Simulation summary

## free-standing ZrO2 slab (parent phase: tetragonal P42/nmc, orientation: (100), cation layers: 8), indexed on a 3.6 × 3.6 × 5.2 Å cell, with 1 × (O replaced by NH) on each face per 37 Å² cell
PBEsol on r2SCAN+rVV10 geometries results
remark: not checked against measurements
energy of the crystal that it was cut from relative to the bulk monoclinic (P21/c) phase: 78.7 meV per cation

## free-standing HfO2 slab (parent phase: tetragonal P42/nmc, orientation: (110), cation layers: 6), indexed on a 3.6 × 3.6 × 5.2 Å cell, with 1 × (O added as a peroxide) on each face per 26 Å² cell
one-shot HSE06 on r2SCAN+rVV10 orbitals and geometries results
remark: not checked against measurements
energy of the crystal that it was cut from relative to the bulk monoclinic (P21/c) phase: 155.5 meV per cation

## unsupported (001) nanosheet comprising 6 cationic layers of orthorhombic Pca21-Hf0.5Zr0.5O2, polar axis c, Hf and Zr in alternate planes, with 1 × (O²⁻ added on the positive face and O²⁻ taken off on the negative face) per 26 Å² cell, faces named by its polarization as cut
one-shot HSE06 on r2SCAN+rVV10 orbitals and geometries results
remark: not checked against measurements
energy of the crystal that it was cut from relative to the bulk monoclinic (P21/c) phase: 66.7 meV per cation